| Crystal | Case | Functional | Remark | Result |
|---|---|---|---|---|
| atomic H adsorbed on Si-terminated C54-TiSi2(111) precovered with 3.9 (Cp) per nm² | simulation cell of 1.82 nm² in the surface plane | rev-vdW-DF2 | the layer has a lower arrangement that the search missed | q_ads (Bader) -0.65 e; ΔWF on adsorption -0.04 eV; highest harmonic wavenumber of the adsorbate 1554 cm⁻¹ |
| NH2NH on Ru(0001) with 2.0 TMM nm⁻² preadsorbed | 1.02 nm² cell, tmm: trimethylenemethane | rev-vdW-DF2 | - | q_ads (Bader) -0.29 e; ΔWF on adsorption -0.60 eV; highest harmonic wavenumber of the adsorbate 3358 cm⁻¹ |
| BH3 adsorbed on the Ir(211) surface precovered with 14.6 × 10^14 F atoms/cm² | simulation cell of 1.09 nm² in the surface plane | rev-vdW-DF2 | the layer rearranges into a higher form than its reference, and a lower one may exist; the layer has a lower arrangement that the search missed | q_ads (Bader) 0.41 e; ΔWF on adsorption -0.34 eV; highest harmonic wavenumber of the adsorbate 2575 cm⁻¹ |
| SiH3(NiPr2) on Si(110) terminated by one H atom per surface Si atom | non-dissociative adsorption, θ = 0.80 nm⁻² | r²SCAN+rVV10 | - | adsorbate net charge from Bader analysis 0.00 e; vacuum level shift upon adsorption -0.22 eV |
| MeOH adsorbed on Ge(100)-(2×1), with one SH and one H on each dimer, and every SH on the same side of the row | non-dissociative adsorption, θ = 0.78 nm⁻² | r²SCAN+rVV10 | - | adsorbate net charge from Bader analysis -0.02 e; vacuum level shift upon adsorption -0.23 eV |
| EtCp adsorbed on Al-terminated NiAl(100) | - | rev-vdW-DF2 | - | q_ads (Bader) -2.08 e; adsorption-induced work function change at a coverage of one adsorbate per 1.0 nm² -0.53 eV; highest harmonic wavenumber of the adsorbate 3060 cm⁻¹ |
| Rh(CO) adsorbed on silicon-terminated RhSi(011) with the MnP structure (lattice axes b < a < c) and a precoverage of 15.2 Si per nm² | simulation cell of 1.58 nm² in the surface plane | rev-vdW-DF2 | - | q_ads (Bader) -0.92 e; ΔWF on adsorption 0.17 eV; highest harmonic wavenumber of the adsorbate 1993 cm⁻¹ |
| atomic Cu adsorbed on Al-terminated θ-CuAl2(001) precovered with 6.2 C2H5 per nm² | simulation cell of 1.46 nm² in the surface plane | rev-vdW-DF2 | the surface itself rearranges; the layer rearranges into a lower form than its reference; an adsorbed atom has sunk below the surface | q_ads (Bader) -1.65 e; ΔWF on adsorption -0.07 eV; highest harmonic wavenumber of the adsorbate 212 cm⁻¹ |
| W(CO)6 adsorption complex on an isolated two-dimensional WS2 single layer | non-dissociative adsorption, θ = 0.72 nm⁻² | r²SCAN+rVV10 | - | adsorbate net charge from Bader analysis -0.03 e; vacuum level shift upon adsorption -0.03 eV |
| SiMe4 adsorbed on bare bixbyite In2O3(111) | non-dissociative adsorption, θ = 0.56 nm⁻² | r²SCAN+rVV10 | - | adsorbate net charge from Bader analysis 0.01 e; vacuum level shift upon adsorption -0.32 eV |
| Si2H6 on Co/Si-terminated CoSi(100) with preadsorbed Cp (1.9 nm⁻²) | simulation cell of 1.56 nm² in the surface plane | rev-vdW-DF2 | it may split as it lands | q_ads (Bader) -0.13 e; ΔWF on adsorption 0.08 eV; highest harmonic wavenumber of the adsorbate 2118 cm⁻¹ |
| SiMe3(NHSiMe3) adsorbed on Si0.5Ge0.5(100), with OH on each dimer's Si and H on its Ge, on alternate sides of the row | coverage 0.82 per nm², intact | r²SCAN+rVV10 | one random arrangement of the alloy | adsorbate net charge from Bader analysis 0.07 e; vacuum level shift upon adsorption -0.29 eV |
| Cl adatom on Si-terminated NbSi2(10-12) at an Cl precoverage of 9.1 nm⁻² | simulation cell of 1.53 nm² in the surface plane | rev-vdW-DF2 | the surface itself rearranges; the layer rearranges into a higher form than its reference, and a lower one may exist; the layer has a lower arrangement that the search missed; the search may have missed a lower arrangement of the layer; may include a further rebuilding of the surface | q_ads (Bader) -0.71 e; ΔWF on adsorption -0.02 eV; highest harmonic wavenumber of the adsorbate 342 cm⁻¹ |
| dicobalt hexacarbonyl tert-butylacetylene adsorbed on bare β-Ga2O3(010) | coverage 0.73 per nm², intact | r²SCAN+rVV10 | the surface is metastable, as it has a lower form | adsorbate net charge from Bader analysis 0.14 e; vacuum level shift upon adsorption -1.06 eV |
| SiH2Cl2 adsorbed at 13.4 Si nm⁻² precoverage on the Ni-terminated δ-Ni2Si(100) surface (axes b<a<c) | simulation cell of 1.05 nm² in the surface plane | rev-vdW-DF2 | - | q_ads (Bader) -0.05 e; ΔWF on adsorption 0.03 eV; highest harmonic wavenumber of the adsorbate 2210 cm⁻¹ |
| MoCl5 on the unhydroxylated, clean rutile SnO2(110) slab | non-dissociative adsorption, θ = 0.78 nm⁻² | r²SCAN+rVV10 | the gap nearly closes, so it's sensitive to the cell and method; at best metastable, as a reacted form is lower in r2SCAN+rVV10 | adsorbate net charge from Bader analysis -0.01 e; vacuum level shift upon adsorption 0.14 eV; unsigned net spin moment of the adsorbate by Hirshfeld population analysis 0.94 Bohr magnetons |
| NH2 on GaN(0001) where there are three F to every four outermost Ga atoms | non-dissociative adsorption, θ = 0.95 nm⁻² | r²SCAN+rVV10 | the slab has an unscreened polarization field; a bond of the surface opens | adsorbate net charge from Bader analysis 0.14 e; vacuum level shift upon adsorption -0.55 eV; unsigned net spin moment of the adsorbate by Hirshfeld population analysis 0.88 Bohr magnetons |
| AlH3(N(CH3)3) adsorbed on Al-terminated γ-TiAl(110) precovered with 3.7 N(CH3)2 per nm² | simulation cell of 1.37 nm² in the surface plane | rev-vdW-DF2 | the layer rearranges into a higher form than its reference, and a lower one may exist; an adsorbed state may be short-lived | q_ads (Bader) -1.29 e; ΔWF on adsorption -0.56 eV; highest harmonic wavenumber of the adsorbate 3070 cm⁻¹ |
| SiIOH* on tetragonal MoSi2(110) (Mo/Si termination) | - | rev-vdW-DF2 | some starts fell apart, so it may be short-lived | q_ads (Bader) -0.25 e; adsorption-induced work function change at a coverage of one adsorbate per 1.25 nm² 0.11 eV; highest harmonic wavenumber of the adsorbate 3689 cm⁻¹ |
| NiO(iPr-dad) adsorbed on Ni(111) | iPr-dad: 1,4-diisopropyl-1,4-diazabutadiene | rev-vdW-DF2 | - | q_ads (Bader) -0.73 e; adsorption-induced work function change at a coverage of one adsorbate per 1.32 nm² -1.17 eV; highest harmonic wavenumber of the adsorbate 3050 cm⁻¹ |
| Al(CH3CH(CH2)CH3)Cl adsorbed on Al-terminated D023-ZrAl3(110) | - | rev-vdW-DF2 | - | q_ads (Bader) -0.59 e; adsorption-induced work function change at a coverage of one adsorbate per 1.47 nm² 0.00 eV; highest harmonic wavenumber of the adsorbate 2999 cm⁻¹ |
| SiH(CH3)3 adsorbed on the Mo(110) surface precovered with 5.3 × 10^14 Br atoms/cm² | simulation cell of 1.12 nm² in the surface plane | rev-vdW-DF2 | the layer rearranges into a higher form than its reference, and a lower one may exist | q_ads (Bader) 0.00 e; ΔWF on adsorption -0.51 eV; highest harmonic wavenumber of the adsorbate 3041 cm⁻¹ |
| SiMe3(NHSiMe3) adsorbed on fluorinated rutile TiO2(110), with 5.2 terminal F and 5.2 bridging F per nm² | non-dissociative adsorption, θ = 0.87 nm⁻² | r²SCAN+rVV10 | the gap nearly closes, so it's sensitive to the cell and method; the surface is metastable, as it has a lower form; at best metastable, as a reacted form is lower in r2SCAN+rVV10 | adsorbate net charge from Bader analysis 0.36 e; vacuum level shift upon adsorption -1.10 eV; unsigned net spin moment of the adsorbate by Hirshfeld population analysis 0.33 Bohr magnetons |
| W(CO)6 on the unpassivated (10-10) face of wurtzite ZnO | non-dissociative adsorption, θ = 0.75 nm⁻² | r²SCAN+rVV10 | - | adsorbate net charge from Bader analysis -0.04 e; vacuum level shift upon adsorption -0.14 eV |
| SiCl2 on Si-terminated Mo3Si(110) with 11.8 O atoms per nm² preadsorbed | simulation cell of 1.35 nm² in the surface plane | rev-vdW-DF2 | the surface itself rearranges; the layer rearranges into a higher form than its reference, and a lower one may exist; the layer has a lower arrangement that the search missed | q_ads (Bader) 0.08 e; ΔWF on adsorption -0.11 eV; highest harmonic wavenumber of the adsorbate 550 cm⁻¹ |
| atomic Cl adsorbate on Si-terminated NiSi2(111) with a preadsorbed Si density of 10.4 per nm² | simulation cell of 1.15 nm² in the surface plane | rev-vdW-DF2 | - | q_ads (Bader) -0.74 e; ΔWF on adsorption 0.01 eV; highest harmonic wavenumber of the adsorbate 330 cm⁻¹ |
| SiH3CH3 on EtCp-precovered (1.9 nm⁻²) Ni/Si-terminated NiSi(111) | simulation cell of 1.54 nm² in the surface plane | rev-vdW-DF2 | - | q_ads (Bader) -0.04 e; ΔWF on adsorption 0.00 eV; highest harmonic wavenumber of the adsorbate 3012 cm⁻¹ |
| SiBr2I on the Sc/Si-terminated ScSi(010) surface (c < a < b setting) | - | rev-vdW-DF2 | some starts fell apart, so it may be short-lived | q_ads (Bader) -1.05 e; adsorption-induced work function change at a coverage of one adsorbate per 1.16 nm² 1.09 eV; highest harmonic wavenumber of the adsorbate 339 cm⁻¹ |
| Al(CH3)2 on the Al/Co-terminated (110) surface of CoAl at an initial CH2CHCH2 coverage of 3.3 nm⁻² | simulation cell of 0.91 nm² in the surface plane | rev-vdW-DF2 | - | q_ads (Bader) 0.47 e; ΔWF on adsorption 0.26 eV; highest harmonic wavenumber of the adsorbate 3038 cm⁻¹ |
| NH2 adsorbed on AlN(0001), with OH on three in four of the top Al atoms and H2O on the rest | coverage 1.00 per nm², intact | r²SCAN+rVV10 | the slab has an unscreened polarization field; the surface is metastable, as it has a lower form | adsorbate net charge from Bader analysis 0.04 e; vacuum level shift upon adsorption -0.37 eV; unsigned net spin moment of the adsorbate by Hirshfeld population analysis 0.90 Bohr magnetons |
| adsorbed CH4 on clean InAs(110) | non-dissociative adsorption, θ = 0.64 nm⁻² | r²SCAN+rVV10 | - | adsorbate net charge from Bader analysis -0.02 e; vacuum level shift upon adsorption -0.11 eV |
| OH adsorbed on the Rh(211) surface precovered with 7.5 × 10^14 C atoms/cm² | simulation cell of 1.07 nm² in the surface plane | rev-vdW-DF2 | the surface itself rearranges; the search may have missed a lower arrangement of the layer; may include a further rebuilding of the surface | q_ads (Bader) -0.45 e; ΔWF on adsorption 0.04 eV; highest harmonic wavenumber of the adsorbate 3618 cm⁻¹ |